crystal & symmetry & theory & result \\
\hline
O₄PuRb₅ & P1̄, #2 & r2SCAN+rVV10 & NN Pu–O separation 2.12 angstrom; NN Rb–O separation 2.64 angstrom \\
Ir₆NbW & P4/mmm, #123 & DFT (r2SCAN) & Ir–Ir nearest-neighbor distance 2.71 angstrom; NN W–Ir separation 2.73 angstrom; NN Nb–Ir separation 2.75 angstrom \\
CaMg₅P₄ & P3̄m1, #164 & DFT (r2SCAN) & NN Mg–P separation 2.54 angstrom; NN Ca–P separation 3.00 angstrom \\
La3Os & Pnma & DFT (r2SCAN) & NN La–Os separation 2.70 angstrom \\
Ag₁₄Sn₂Te₉ & P1̄, #2 & r2SCAN+rVV10 & NN Ag–Te separation 2.78 angstrom; Ag–Ag nearest-neighbor distance 2.80 angstrom; NN Sn–Te separation 2.97 angstrom \\
CeLiSb₂ & P4/nmm, #129 & r2SCAN+rVV10 & NN Li–Sb separation 2.80 angstrom; Sb–Sb nearest-neighbor distance 3.07 angstrom; NN Ce–Sb separation 3.26 angstrom \\
Ba2ScV3O11 & P21/c & DFT (r2SCAN) & NN V–O separation 1.65 angstrom; NN Sc–O separation 1.97 angstrom; NN Ba–O separation 2.68 angstrom \\
FeO₁₃Pb₄Sb₃ & R3m, #160 & r2SCAN+U & NN Sb–O separation 1.95 angstrom; NN Fe–O separation 2.03 angstrom; NN Pb–O separation 2.27 angstrom \\
Ga₃Pt₂ & P3̄m1, #164 & DFT (r2SCAN) & NN Pt–Ga separation 2.51 angstrom \\
K3Bi2PuTe6 & C2/m & r2SCAN+rVV10 & NN Bi–Te separation 3.15 angstrom; NN Pu–Te separation 3.16 angstrom; NN K–Te separation 3.49 angstrom \\
CdCsErSe₃ & Cmcm, #63 & r2SCAN+rVV10 & NN Cd–Se separation 2.59 angstrom; NN Er–Se separation 2.87 angstrom; NN Cs–Se separation 3.60 angstrom \\
Sc6Fe2Zn & Immm & DFT (r2SCAN) & Fe–Fe nearest-neighbor distance 2.20 angstrom; NN Sc–Fe separation 2.63 angstrom; NN Sc–Zn separation 2.84 angstrom \\
CuIrNiS₄ & Imma, #74 & DFT (r2SCAN) & NN Cu–S separation 2.27 angstrom; NN Ni–S separation 2.30 angstrom; NN Ir–S separation 2.35 angstrom \\
Ca₂O₄Pu & Pbam, #55 & DFT (r2SCAN) & NN Pu–O separation 2.18 angstrom; NN Ca–O separation 2.31 angstrom \\
Li6OF4 & Cmcm & DFT (r2SCAN) & NN Li–O separation 1.86 angstrom; NN Li–F separation 1.88 angstrom \\
CaHgSn & P6₃/mmc, #194 & DFT (r2SCAN) & NN Hg–Sn separation 2.77 angstrom; NN Ca–Hg separation 3.46 angstrom \\